First-principles data

[DFT (LDA)] Ti-doped tetragonal Hf0.75Zr0.25O2 (P42/nmc) with 3.12% of the cation sites substituted, zero stress, one Hf23Zr8TiO64 special quasirandom structure (SQS) (remark: the same calculation in r2SCAN+rVV10 missed its lab check; functionals disagree widely): mean static permittivity (at fixed strain) = 50.6, lowest principal static permittivity (at fixed strain) = 19.4, middle principal static permittivity (at fixed strain) = 66.0, highest principal static permittivity (at fixed strain) = 66.4
[rev-vdW-DF2] α-cristobalite SiO2(101) surface with 4.9 single silanol groups per nm², band of the O-H stretch of OH bonded to Si (one mode per cell) at the reacting site before the step Hf-O-H* + HfCl4 → Hf-O-HfCl3* + HCl (earlier: HfCl4 binds at O-H and loses Cl as HCl, then H2O replaces the grafted group's Cl with OH, releasing HCl (three times)), cell covering 1.6 square nanometres (remark: such values missed their lab check in r2SCAN+rVV10): harmonic wavenumber = 3654 cm-1
[ωB97X-D3(BJ)] gas-phase formation of Zn(SiCl3)Cl and SiCl4 from ZnCl2 and Si2Cl6 by silylation: activation entropy at 298 K and 1 bar (from separated reactants, singlet path) = -158.0 J/(mol K), zero-point contribution to the activation enthalpy (from separated reactants, singlet path) = 0.9 kJ/mol
[PBEsol on HSE06 geometries] wurtzite AlN (P63mc), Ca on Al's site next to Si on Al's site, charge +1, spin 1/2, about C1 symmetry, nucleus: Al with 4 N at 1.86 to 1.94 Å, 1.94 Å from the atom with the most spin: quadrupole coupling eQVzz/h of ²⁷Al = 7.76 MHz, net spin on the atom (in its Voronoi cell) = 0.002 electrons
[ωB97M-V/SMD//B3LYP-D4] OH⁻ attack on the Si-Si bond of SiF3-SiH2CH3 in aqueous solution (carbon-doped silicon cluster model), explicit solvation by 3 further H2O, 1 mol dm⁻³ etchant, by an associative mechanism (remark: this method missed its lab check): gas-phase electronic part of the Gibbs energy barrier at 25 °C = 79.1 kJ/mol, continuum solvation part of the Gibbs energy barrier at 25 °C = 29.6 kJ/mol, zero-point part of the Gibbs energy barrier at 25 °C = -9.2 kJ/mol, thermal enthalpy part of the Gibbs energy barrier at 25 °C = -0.8 kJ/mol, entropic (-TΔS) part of the Gibbs energy barrier at 25 °C = -2.3 kJ/mol
[DFT-PBEsol] tin-doped HfO2 in the polar Pca2_1 phase, Sn on 6.25% of cation sites, in-plane cell vectors of the polar phase's (111) plane scaled by 0% biaxial strain, own orientation of lowest energy, one special quasi-random Hf30Sn2O64 cell (remark: not checked against measurements): calculated band gap (counting any defect levels) = 3.76 eV
[optB88-vdW//rev-vdW-DF2] OH adsorbed on Ir(111) precovered with 1.9 hfac per nm², 1.61 nm² cell, hfac: hexafluoroacetylacetonate (remark: the same calculation in rev-vdW-DF2 missed its lab check on clean surfaces; the layer rearranges into a higher form than its reference, and a lower one may exist): formation energy (against H2O(g) and H2(g)) = 0.11 eV
[DFT-HSE06] a C vacancy near the interface of SiO2 on 4H-SiC(1-100), 3.8 Å into the 4H-SiC from interface 2, at a site bonded to 4 Si (remark: one site in one model): net spin moment (charge state +1) = 1 μB, shortest distance across the vacancy, Si-Si (charge state +1) = 3.03 Å, largest Hirshfeld spin of one atom, on Si (charge state +1) = 0.24 μB
[rev-vdW-DF2] bond scission in Zr(CH3O)(CH3)* to give Zr(CH3O)* and CH3* on ZrSi2(021) with Si termination (axis convention c < a < b): Zr-C distance in the transition state (breaking bond) = 3.20 Å, magnitude of the transition state's imaginary frequency (rigid slab) = 66 cm-1, net Bader charge on the adsorbate in the transition state = 0.31 e, zero-point correction to the forward barrier = 0.03 eV
[transition-state theory on r2SCAN+rVV10] hydroxylated beta-Ga2O3 (010) surface with 5.8 terminal and 5.8 bridging OH groups per square nanometre, reaction O-Sn(OMe)3* + H2O → O-Sn(OH)(OMe)2* + MeOH (co-reactant's ligand exchange; following O-H* + Sn(OMe)4 → O-Sn(OMe)3* + MeOH; the grafted Sn is bonded to two O and one OH of the surface), cell cross-section 1.37 nm² parallel to the surface (remark: this method missed its lab check on barriers): log10 of the rate constant of crossing the barrier in s⁻¹ (from the adsorbed state, 300 °C) = 3.5, log10 of the rate constant of crossing the barrier in s⁻¹ (from the adsorbed state, 400 °C) = 4.8
[DFT-HSE06] θ-Al2O3 (C2/m), Si-Si pair (Si_Al–Si_Al), charge -1, spin 1/2, on the Al site with 4 O at a mean 1.77 Å and the Al site with 6 O at a mean 1.93 Å, about Cs symmetry, nucleus: O with 3 Al at 1.77 to 1.82 Å, 3.25 Å from the atom with the most spin (remark: this charge is never the stable one): isotropic ¹⁷O hyperfine coupling a = -68.0 MHz, axial ¹⁷O hyperfine coupling b (A∥ = a + 2b) = -7.67 MHz, quadrupole coupling eQVzz/h of ¹⁷O = 3.56 MHz, field-gradient asymmetry η = 0.37, net spin on the atom (in its Voronoi cell) = 0.056 electrons, net s spin on the atom (in its PAW sphere) = 0.007 electrons
[r2SCAN molecular dynamics] initially bare diamond(100), with symmetric dimers (2×1), then modified (added F: 7.9 per nm²), recoil ejection of F from the surface, 1.01 nm² slab at 0 K, outermost F with 1 bond to substrate C, launched at 5.645 eV along the outward normal, single run: force pulling the F back (at 7.58 fs) = 4.45 eV/Å, force pulling the F back (at 17.68 fs) = 3.11 eV/Å, force pulling the F back (at 32.22 fs) = 1.00 eV/Å, force pulling the F back (at 50.41 fs) = 0.42 eV/Å
[DFT-r2SCAN] 4H-SiC, As-S pair (As_Si–S_C), 4H polytype, charge +1, on the Si site with 4 C at 1.89 to 1.90 Å and the C site with 4 Si at 1.88 to 1.90 Å, atom: S with 3 Si at 2.14 Å and 1 As at 2.67 Å, part of the defect: Bader charge of S (ground state) = -1.50 e
[optB88-vdW//rev-vdW-DF2] the reaction H2* → 2 H* on Mo(321) precovered with 6.3 I per nm², 1.11 nm² cell (remark: the same calculation in rev-vdW-DF2 missed its lab check on clean surfaces' barriers; getting through the layer probably has a higher barrier; the saddle is mainly another motion than the bond's breaking; it binds differently on the clean surface): energy of the transition state less that on the clean surface, both relative to the gas = 0.43 eV
[r2SCAN-D4/SMD//B3LYP-D4] the aqueous cleavage of the Si-O bond of SiF3-OSiH3 (a cluster model of SiO2) by HF2⁻, 1 further explicit water, etchant at 1 mol/L, associative path (remark: this method missed its lab check; with so few waters the barrier may be far off): Gibbs energy barrier at 25 °C (largest rise from the reactants or any minimum reached first) = 26.2 kJ/mol, log10 of the Eyring rate per bond in s⁻¹ (25 °C, 1 mol/L of etchant) = 8.2
[HSE06 (partly with r2SCAN force constants) + T-matrix and Boltzmann transport] diamond-cubic Ge (Fd-3m), Te on Ge's site, neutral, 1e20 defects/cm³ (remark: the same calculation in r2SCAN missed its lab check; from a small supercell, whose images affect the defect strongly; the force constants are rough): lattice thermal conductivity at 300 K (with only the defect's mass change) = 56.1 W/(m K), lattice thermal conductivity at 300 K (with only the defect's force-constant change) = 43.4 W/(m K)
[ωB97X-V] ligand-exchange intermediate for NiCl2(g) + AlI3(g) → NiClI(g) + AlClI2(g), triplet state, old and new bonds both present: Ni-Cl distance (bond that the reaction breaks) = 2.41 Å, Ni-Cl Mayer bond order (bond that the reaction breaks) = 0.46, Al-I distance (bond that the reaction breaks) = 2.57 Å, Al-I Mayer bond order (bond that the reaction breaks) = 0.83, Ni-I distance (bond that the reaction forms) = 2.71 Å, Ni-I Mayer bond order (bond that the reaction forms) = 0.55
[HSE06 (partly with r2SCAN force constants) + T-matrix] zinc-blende GeSi (F-43m), interstitial O, ordered structure, neutral charge state (remark: not checked against measurements; from a small supercell, whose images affect the defect strongly; the real, disordered material conducts heat much less well; rough, as an atom is too loosely held to be harmonic): lowest resonant phonon-scattering frequency (sharp or broad, from the scattering phase shifts) = 0.97 THz
[rev-vdW-DF2] interstitial H in the Pd(111) subsurface, weakest-bound of 6 H_ads per cell (10.1 nm⁻²) taken to its lowest-energy H_sub site ≤ 2.15 Å deep, the rest remaining H_ads (remark: this method missed its lab check on pure metals): energy relative to H on the surface = 0.39 eV
[DFT-r2SCAN] amorphous In-Zn mixed oxide with a molar In-to-Zn ratio of 1:5, Zn atom (bonded to 4 O at 1.93 to 2.01 Å), quenched, defect-free, sample ID 3 (remark: such values missed their lab check; a learned potential made the glass): quadrupole coupling C_Q of ⁶⁷Zn = 20.7 MHz, field-gradient asymmetry η = 0.23
[DFT-r2SCAN] cubic Y2O3, O-site N, charge +2, C1 symmetry, atom: the defect's N, with 1 O and 3 Y as neighbours: on-site force constant (stiffest axis, with all other atoms held) = 30.6 eV/Å², on-site force constant (middle axis, with all other atoms held) = 8.87 eV/Å², on-site force constant (softest axis, with all other atoms held) = 2.93 eV/Å²
[DFT-r2SCAN] amorphous InGaZnO4 (a-InGaZnO4), O atom (bonded to 1 In, 1 Ga and 1 Zn; 2.23 Å from the defect) at an O vacancy with one H 4.0 Å away (charge -1; as H on metal; the missing O was bonded to 1 In, 1 Ga and 1 Zn; the metals nearest to the vacant site are Ga at 1.4 Å, In at 1.7 Å, Zn at 2.2 Å, Zn at 3.3 Å and In at 3.5 Å) (remark: such values missed their lab check; a learned potential made the glass; metals trap two of the electrons, and in HSE06 such forms are almost never as stable as charge +1): quadrupole coupling C_Q of ¹⁷O = 5.56 MHz, field-gradient asymmetry η = 0.72
[optB88-vdW on rev-vdW-DF2 geometries] Ru(10-10) (clean surface), ordered monolayer of the phosphonic acid C8H19O3P (R-PO(OH)2 → RPO3H* + ½ H2, R = octyl), packing density 3.49 molecules/nm², 2 per supercell (remark: not checked against measurements): reaction energy per molecule (from the uncoated surface and the gas, negative if favourable) = -3.27 eV
[DFT-r2SCAN] fluorinated C-type In2O3(111) with 3.4 bridging F per nm², recoil ejection of F from the surface, F on top of the slab, bound to the surface by 2 F-In bonds, kicked 50° off the outward normal along a random unobstructed azimuth, 1.78 nm² lateral cell, 0 K: mean length of its F-In bonds to the surface (before the kick) = 2.25 Å, Bader charge of the kicked F (before the kick) = -0.78 e, mean Bader charge of the In bonded to it (before the kick) = 1.98 e